{"formula": "aluminum", "sg": "Fm-3m", "case": "under [210] uniaxial tensile stress", "xc": "r2SCAN", "energy relative to the unstrained structure at 1% tensile strain [meV per atom]": 0.5, "energy relative to the unstrained structure at 2.5% tensile strain [meV per atom]": 3.1, "energy relative to the unstrained structure at 5% tensile strain [meV per atom]": 11.8, "energy relative to the unstrained structure at 7.5% tensile strain [meV per atom]": 24.4, "energy relative to the unstrained structure at 10% tensile strain [meV per atom]": 39.5, "energy relative to the unstrained structure at 12.5% tensile strain [meV per atom]": 55.4}
{"formula": "conversion of adsorbed cyclo[C(C)CCHCHCH] to adsorbed CCHCHCHCC on Al₃Sc(111) terminated by both Al and Sc", "xc": "harmonic transition-state theory on RPBE//rev-vdW-DF2", "log10 of the forward rate constant in s⁻¹ at 200 °C": 8.7, "log10 of the forward rate constant in s⁻¹ at 300 °C": 9.6, "log10 of the forward rate constant in s⁻¹ at 400 °C": 10.3, "lg(k_rev/s⁻¹) at 300 °C": 11.0}
{"formula": "H₃O⁺-assisted hydrolytic Si–C bond rupture in aqueous medium (Si(OH)₃-CH₂SiH₃ cluster for SiC or SiCO)", "case": "reactants plus 6 explicit H2O, etchant conc. 1 M, direct non-adduct route", "xc": "ωB97M-V/SMD//B3LYP-D4", "remark": "this method missed its lab check; probably too high, as the hydronium must stay beside the bond", "ΔEel(separated reactants → reactant complex) [kJ/mol]": -49.5, "electronic energy of the first transition state relative to the separated reactants (H transfer) [kJ/mol]": 104.8, "electronic energy of the intermediate relative to the separated reactants (with the bond whole) [kJ/mol]": 79.8, "electronic energy of the second transition state relative to the separated reactants (Si-O forms and Si-C breaks) [kJ/mol]": 83.3, "electronic energy ΔE of the product complex referenced to the free reactants [kJ/mol]": -116.9}
{"formula": "isolated neutral Cr–As atom pair", "case": "lowest potential curve found, separated-atom asymptote set to zero", "xc": "scalar-relativistic CCSD(T)", "remark": "not checked against measurements; less sure, as one determinant describes the pair poorly", "two-body interaction energy at 1.4 Å separation [eV]": 16.70}
{"formula": "cubic scandia", "sg": "Ia-3", "case": "chromium atom occupying a scandium lattice site (Cr(Sc)), Wyckoff 8a site with 6 O neighbours, mean distance 2.12 Å, under the most favourable growth conditions, Δμ_Cr = -4.54 eV and Δμ_Sc = -8.01 eV relative to the elemental phases", "xc": "r²SCAN with HSE06 band edges", "remark": "not checked against measurements", "ΔEf(q = +3) with the Fermi energy at the VBM [eV]": -2.91, "ΔEf(q = +2) with the Fermi energy at the VBM [eV]": -2.43, "ΔEf(q = +1) with the Fermi energy at the VBM [eV]": -1.45, "ΔEf(q = 0) with the Fermi energy at the VBM [eV]": 0.29, "ΔEf(q = -1) with the Fermi energy at the VBM [eV]": 5.26, "E_form (EF at midgap) [eV]": 0.29}
{"formula": "a single Mo adatom on Cu(111) with a quarter monolayer of S", "xc": "PBEsol", "remark": "not checked against measurements; the added element's arrangement is assumed", "lowest hopping diffusion barrier [eV]": 1.645}
{"formula": "the reaction CHNH* → CNH* + H* on Si-terminated tetragonal MoSi2(112)", "xc": "rev-vdW-DF2", "remark": "not checked against measurements", "energy change of the surface reaction, each species adsorbed on its own [eV]": -0.09}
{"formula": "bare Mo(110)", "case": "C atom (bonded to H, O and 2 C) of intact adsorbed iPrOH, coverage 0.89 per nm²", "xc": "r²SCAN+rVV10", "C–H bond length [Å]": 1.10, "C–O bond length [Å]": 1.49, "r(C-C) [Å]": 1.51, "z − z(top heavy atom of the adsorbate-free surface) [Å]": 3.1}
{"formula": "amorphous SiO₂ with 4.1 OH/nm²", "case": "reaction O-H* + MoO2Cl2 → O-MoO2Cl* + HCl at a full inhibitor layer of (diethylamino)trimethylsilane (bound by SiMe3(NEt2) + H* → SiC3H9* + C4H11N; 2.8 per nm²), less one molecule per cell,, 1.45 nm² supercell, gas pressure 10 Pa", "xc": "transition-state theory on rev-vdW-DF2//r²SCAN+rVV10", "remark": "not checked against measurements; one patch of a glass that a learned potential made; the slab has a lower form; with estimated vibrations", "Arrhenius parameter Ea for the rate constant from the adsorbed state at 400 °C [eV]": 0.75, "log10(k/s⁻¹) from the adsorbed state at 400 °C": 7.6, "log10(k_rev/s⁻¹) at 400 °C": 9.0, "Ea,des of the gaseous product at 400 °C (Arrhenius) [eV]": 0.35, "log10[k_des(product) (s⁻¹)] at 400 °C": 12.5, "lg of the reactive collision probability at the surface at 400 °C": -6.8}
{"formula": "non-crystalline In–Ga–Zn oxide with [In]:[Ga]:[Zn] = 1:3:2", "case": "O atom (bonded to 2 Ga and 1 Zn; 2.75 Å from the defect) at interstitial H (charge -1; as H on metal; nearest metals In at 1.8 Å, Ga at 2.7 Å, Ga at 2.7 Å, Zn at 2.8 Å and Zn at 2.9 Å)", "xc": "r2SCAN", "remark": "such values missed their lab check; a learned potential made the glass; usually not the lowest form at this charge", "oxygen-17 quadrupolar coupling C_Q [MHz]": 5.55, "EFG asymmetry parameter η": 0.54}
{"formula": "H-terminated Si(001)-(2×1) under +3.0% biaxial strain", "case": "reaction H* + H* → H2(g) (recombinative desorption; both atoms leave one Si atom) with both atoms from the first of two neighbouring top atoms that aren't dimerised (SiH-H and SiH-H), surface supercell of 2.51 nm²", "xc": "ωB97M-V//r²SCAN+rVV10", "remark": "r2SCAN+rVV10 missed its lab check on barriers; the saddle may be that of another motion", "activation energy [eV]": 2.03, "Eb,rev referenced to the adsorbed products [eV]": -0.01}
{"formula": "elementary step Ir(cyclo[C(CHCH₃)CHCHCHCH])(CO)₂(ads) → Ir(CO)₂(ads) + cyclo[C(CHCH₃)CHCHCHCH](ads) on the Ir(111) surface", "xc": "rev-vdW-DF2", "stretched Ir-C bond length in the TS geometry (bond breaking) [Å]": 2.78, "absolute value of the transition-state imaginary frequency, frozen slab [1/cm]": 46, "net charge on the adsorbate at the saddle point (Bader partitioning) [e]": -0.28, "zero-point energy contribution to the forward activation barrier [eV]": -0.07}
{"formula": "gaseous SiF3(NH2)⁻", "case": "doublet, anion of: aminotrifluorosilane", "xc": "ωB97X-D3(BJ)", "remark": "the ion is at best metastable", "ZPVE [eV]": 0.920, "lowest normal-mode frequency (harmonic) [1/cm]": 173, "highest harmonic frequency ω_max [1/cm]": 3710}
{"formula": "gas-phase silylation reaction IrCl(CO)₃ + Si₂H₆ → Ir(SiH₃)(CO)₃ + SiH₃Cl", "xc": "ωB97M-V on a saddle from the learned potential OrbMol-v2", "remark": "not checked against measurements; DFT didn't confirm this saddle", "electronic energy of the singlet transition state relative to the separated reactants [kJ/mol]": 39.3}
{"formula": "amorphous InGaZn₄O₇ capped with amorphous Al₂O₃", "case": "Zn atom (bonded to 1 H at 1.69 Å and 3 O at 1.92 to 1.98 Å; bonded to the added H; 1.4 Å into the amorphous InGaZn4O7 from the interface) at an O vacancy with added 2 H (charge +2; 1.4 Å into the amorphous Al2O3 from the interface) in a stack", "xc": "HSE06 ΔSCF", "remark": "atoms' shifts narrowly missed their lab check; one small model of the interface; includes a wider rearrangement of the stack", "Zn 2p binding energy shift relative to the average inside the defect-free amorphous InGaZn₄O₇ [eV]": 0.73}
{"formula": "gas-phase dissociative ionization e⁻ + HfMe(OMe) → HfMe + OCH3⁺ (rearranged) + 2 e⁻", "xc": "r²SCAN-D4//ωB97X-D3(BJ)", "remark": "not checked against measurements", "thermochemical threshold Eth(0 K) [eV]": 12.30}